DD-r2SCAN predicts that H in an interstitial position adjacent to a vacant Ga site in beta-Ga$_{2}$O$_{3}$ (C2/m) (on the Ga site with 4 O neighbours at a mean 1.84 Å, net spin 2 μB at charge 0 and 1 μB at charge -1, in a metastable form at charge 0) (remark: one charge is never the lowest (negative U); the spin is unsure; the carrier changes its orbital on the way; from an extrapolated curve; such barriers missed their lab check, and real ones can be far lower) has a classical capture barrier from the configuration-coordinate curves (electron capture at charge 0) of 0.67 eV.
DD-r2SCAN predicts that N on the O site in anatase TiO$_{2}$ (I4$_{1}$/amd) (net spin 1 μB at charge +2 and 0 μB at charge +1, in a metastable form at charge +2) (remark: one charge is never the lowest (negative U); such barriers missed their lab check, and real ones can be far lower) has a classical capture barrier from the configuration-coordinate curves (electron capture at charge +2) of 0.00 eV and a Marcus capture barrier (electron capture at charge +2) of 0.00 eV.
r2SCAN predicts that a vacant O site adjacent to Ba on the Hf site in monoclinic HfO$_{2}$ (P2$_{1}$/c) (on the O site with 3 Hf neighbours at a mean 2.08 Å, net spin 1 μB at charge +1 and 0 μB at charge 0) (remark: one charge is never the lowest (negative U); the host also self-traps holes; from an extrapolated curve; such barriers missed their lab check, and real ones can be far lower) has a classical capture barrier from the configuration-coordinate curves (hole capture at charge 0) of 0.12 eV and a Marcus capture barrier (hole capture at charge 0) of 0.17 eV.